DFT results

- Pb2Sn2S3Se [R3m]: HSE06 calculated energy band gap 0.2 eV
- MgPbP2 [I-42d]: HSE06 calculated energy band gap 1.1 eV
- Rb2AgAlBr6 [Fm-3m], on the lattice of Rb2AgAlCl6: rSCAN calculated energy band gap 1.7 eV
- Zr2PdPt3Al2 [P3m1]: OFR2 calculated energy band gap 0.0 eV
- Cs2MgH4 [I4/mmm], +1.6% uniaxial strain along [100], other dimensions held: HSE06 calculated energy band gap 3.9 eV
- La2PtSn3 [Imm2]: TM calculated energy band gap 0.0 eV
- Nb4CN [Cmmm]: AM05 calculated energy band gap 0.0 eV
- HfPdZn2 [P4/mmm]: HSE06 calculated energy band gap 0.0 eV
- In2GaAlAs4 [R3m]: GW (G0W0@r2SCAN) calculated energy band gap 1.0 eV
- Ag2Ga2TeSe3 [C2]: GW (G0W0@HSE06) calculated energy band gap 1.5 eV
- CdGa4P4Se [R3m], on the lattice of CdAl4P4Se: HSE06 calculated energy band gap 2.1 eV
- Cu2InAlSe4 [I-42m]: PBE0 calculated energy band gap 1.9 eV
- LaAg2Al2 [I4/mmm], -1.5% biaxial strain in the (110) plane: HSE06 calculated energy band gap 0.0 eV
- Ba2SrCaS4 [P2/m]: DD-r2SCANH calculated energy band gap 3.9 eV
- GePtO4 [P2/m]: DD-r2SCANH (remark: doubtful: the step to a band edge, which was taken from another method's bands, may not hold here) calculated energy band gap 0.9 eV
- Bi4SSeTe4 [Cm]: HSE06+D3(BJ) calculated energy band gap 1.2 eV